Computed values

Q: What does MS2 give for NaAgSc₂TeSe₃ (#47) (remark: doubtful: it includes the strain energy of another functional's geometry)?
A: The energy of mixing ΔE_mix (reference states: NaAgSc₂Te₄ and NaAgSc₂Se₄, both in space group P4/mmm) is 24.28 meV/atom.

Task: estimate the LDA result for NaAgSc₂Te₃Se (#123) (remark: doubtful: the cell and its end members may not have kept one structure).
Answer: energy of mixing ΔE_mix (reference states: NaAgSc₂Te₄ and NaAgSc₂Se₄, both in space group P4/mmm) 18.59 meV/atom